Computed values

Calculations on a Ga dangling bond (backed by two As and one O) with Ge in place of the Ga near the interface of Al2O3 on cation-terminated In0.5Ga0.5As(001) (bottom cation-terminated (001) In$_{0.5}$Ga$_{0.5}$As/Al$_{2}$O$_{3}$ interface #2, site 0.3 Å into In$_{0.5}$Ga$_{0.5}$As) with DFT-HSE06 (remark: one site in one model; a hybrid's energy for a metal is a doubtful reference; not checked against measurements) yield a passivation reaction energy (negative if exothermic) exchanging atoms with Ge and α-Ga (Fermi level at mid-gap of In0.5Ga0.5As) of 0.97 eV.